Simulation summary

| formula | symmetry | method | result |
|---|---|---|---|
| tetragonal nickel gallium arsenide (Ni5GaAs) | P4/mmm | r2SCAN | net magnetization 0.00 μB per atom |
| Mn3WO6 | R-3 | r²SCAN+U | bulk elastic modulus 138 GPa |
| MgMnTe4 | P21/c | r2SCAN | bulk elastic modulus 42 GPa |
| cubic SiTe | Fm-3m | r²SCAN+rVV10 | density ρ 5.42 g/cm^3; cohesive energy (E_coh) 3.41 eV/atom; D(E_F) 0.207 per eV per atom |
| Zr2ON2 | C2/m | r2SCAN | density ρ 6.18 g/cm^3; energy above the convex hull of competing phases 58 meV/atom; cohesive energy (E_coh) 7.11 eV/atom |
| orthorhombic Ba2Nb2TeO10 | Pbca | r2SCAN | calculated smallest valence-to-conduction band separation at the same k-point 3.92 eV |
| tetragonal rubidium lead fluoride (RbPb2F5) | I4/mcm | r²SCAN+rVV10 | enthalpy of formation -2.63 eV/atom |
| tetragonal iron aluminum boride (Fe5Al3B2) | P4/mbm | r²SCAN+DMFT at 600 K with a fixed double counting, paramagnetic | charge gap of the paramagnetic DMFT solution 0.0 eV; largest single-axis instantaneous local moment from dynamical mean-field theory 1.74 Bohr magnetons; long-lived local magnetic moment (DMFT) 0.63 Bohr magnetons |
| cubic Co-Ni-Ga compound CoNiGa2 | Fm-3m | r2SCAN | density ρ 8.94 g/cm^3; energy above the convex hull of competing phases 33 meV/atom; cohesive energy (E_coh) 4.05 eV/atom; D(E_F) 0.23 per eV per atom |
| γ2-Mn5Al8 | R3m | PBEsol+DMFT at 600 K with a fixed double counting, paramagnetic | charge gap of the paramagnetic DMFT solution 0.0 eV; instantaneous local moment from dynamical mean-field theory 2.87 Bohr magnetons; long-lived local magnetic moment (DMFT) 2.31 Bohr magnetons |
| monoclinic CuGeSiP3 | Cc | r2SCAN | shear modulus G 62.8 GPa; E-modulus 155 GPa |
| monoclinic silver bismuth niobium oxide (AgBi5Nb4O18) | Cm | r²SCAN+rVV10 | enthalpy of formation -2.15 eV/atom |